Simulation summary

| Crystal | Symmetry | Functional | Remark | Mixing enthalpy with respect to I4/mmm TiAu<sub>3</sub> and I4/mmm TiAg<sub>3</sub> [meV atom⁻¹] |
|---|---|---|---|---|
| TiAg<sub>2</sub>Au | Fmmm | hybrid DFT (HSE06) | doubtful: the cell and its end members may not have kept one structure | -79.22 |
| Ti<sub>2</sub>AgAu<sub>5</sub> | Cmmm | DFT (r2SCAN) | doubtful: the cell and its end members may not have kept one structure | -37.20 |
| Ti<sub>2</sub>Ag<sub>5</sub>Au | Cmmm | DFT (LDA) | doubtful: it includes the strain energy of another functional's geometry | -3.422 |